InVO4 (I-4) by G0W0 with spin-orbit coupling -> theoretical band gap 5.71 eV
monoclinic C₂O₆Ti (P2₁/c) by DD-RSH-CAM -> theoretical band gap 5.33 eV